YAsO4 in P21/c; DFT-r2SCAN; net spin moment 0.00 μB per atom
Te2Se in P2/c; DFT-r2SCAN; B_0 11 GPa